Calculated properties

Calculations on MgSnP2 (I-42d) with r²SCAN yield a mass density of 3.40 g/cm3, a signed distance to the hull of all other phases (positive above) of -10 meV per atom and a crystal binding energy relative to isolated atoms of 3.35 eV per atom. Calculations on BaCuSe2 (P4/nmm) with r²SCAN+rVV10 yield a bulk elastic modulus of 53 GPa. With r²SCAN, we obtain for BaPd2P4 (#139) a magnetization M of 0.0 μB per atom. Calculations on BaRh3Si2(010) (#74) with r²SCAN yield a specific surface energy of 1.5 J/m2.